With HSE06 on r2SCAN geometries, we obtain for an O atom (bonded to 2 Ga and 2 Zn; 3.35 Å from the defect) at an O vacancy holding one H (charge -1; as H on metal; the missing O was bonded to 1 In and 3 Zn; nearest metals In at 1.4 Å, Zn at 2.2 Å, Zn at 2.4 Å, Zn at 3.0 Å and In at 3.2 Å) in amorphous InGaZnO4 (remark: such values missed their lab check; a learned potential made the glass; metals trap two of the electrons, and in HSE06 such forms are almost never as stable as charge +1; includes a lasting rearrangement of the glass; the sign means little, as η is near 1) an oxygen-17 quadrupolar coupling C_Q of -4.48 MHz.
Calculations on an O atom (bonded to 1 In, 1 Ga and 1 Zn; 2.86 Å from the defect) at interstitial H (charge +1; as a hydroxyl; nearest metals Zn at 2.3 Å, Zn at 2.5 Å, Ga at 2.5 Å, In at 2.9 Å and Ga at 3.0 Å) in amorphous In-Ga-Zn oxide (In:Ga:Zn = 1:1:2) with r2SCAN (remark: such values missed their lab check; a learned potential made the glass) yield an oxygen-17 quadrupolar coupling C_Q of 5.64 MHz and an electric field gradient asymmetry parameter of 0.35.
With LAK on r2SCAN geometries, we obtain for an O atom (bonded to 2 In, 1 Ga and 1 Zn; 2.88 Å from the defect) at an O vacancy holding one H (charge +1; as H on metal; the missing O was bonded to 1 In, 1 Ga and 1 Zn; nearest metals Ga at 1.8 Å, In at 2.1 Å, Zn at 2.4 Å, In at 3.2 Å and Zn at 3.3 Å) in amorphous indium gallium zinc oxide with an atomic ratio of In:Ga:Zn = 4:2:3 (remark: such values missed their lab check; a learned potential made the glass) an oxygen-17 quadrupolar coupling C_Q of 2.34 MHz.
With r2SCAN, we obtain for an O atom (bonded to 3 In; to 3 In and 1 Zn without the defect; 2.41 Å from the defect) at an O vacancy holding one H (charge -1; as H on metal; the missing O was bonded to 1 In, 2 Ga and 1 Zn; nearest metals Ga at 1.3 Å, In at 1.7 Å, Zn at 2.7 Å, Ga at 3.1 Å and Zn at 3.3 Å) in amorphous indium gallium zinc oxide with an atomic ratio of In:Ga:Zn = 2:1:3 (remark: such values missed their lab check; a learned potential made the glass; metals trap two of the electrons, and in HSE06 such forms are almost never as stable as charge +1; the sign means little, as η is near 1) an oxygen-17 quadrupolar coupling C_Q of -3.99 MHz and an electric field gradient asymmetry parameter of 0.99.
Calculations on an O atom (bonded to 3 In at 2.06 to 2.19 Å) in amorphous indium gallium zinc oxide with an atomic ratio of In:Ga:Zn = 10:1:1 (quenched structure 2, no defects) with r2SCAN with semicore states (remark: such values missed their lab check; a learned potential made the glass) yield an oxygen-17 quadrupolar coupling C_Q of 5.84 MHz.
With HSE06 on r2SCAN geometries, we obtain for an O atom (bonded to 3 Ga; 2.56 Å from the defect) at an O vacancy holding one H (charge +1; as H on metal; the missing O was bonded to 3 Ga; nearest metals Ga at 1.7 Å, Ga at 1.9 Å, Ga at 2.1 Å, Ga at 3.3 Å and Ga at 3.4 Å) in amorphous-phase Ga2O3 (remark: such values missed their lab check; a learned potential made the glass) an oxygen-17 quadrupolar coupling C_Q of 5.70 MHz.
With r2SCAN with semicore states, we obtain for an O atom (bonded to 1 In and 2 Ga at 1.85 to 2.16 Å) in amorphous In-Ga-Zn oxide (In:Ga:Zn = 2:1:1) (defect-free, quenched sample 5) (remark: such values missed their lab check; a learned potential made the glass; the sign means little, as η is near 1) an oxygen-17 quadrupolar coupling C_Q of 5.18 MHz.
With r2SCAN, we obtain for an O atom (bonded to 2 In and 1 Ga; 3.30 Å from the defect) at an O vacancy holding two H (charge 0; as two H on metals; the missing O was bonded to 4 Ga; nearest metals Ga at 1.6 Å, Ga at 2.1 Å, Ga at 2.3 Å, Ga at 2.3 Å and Ga at 3.2 Å) in a-InGaO (In:Ga = 1:2) (remark: such values missed their lab check; a learned potential made the glass) an oxygen-17 quadrupolar coupling C_Q of 4.39 MHz and an electric field gradient asymmetry parameter of 0.35.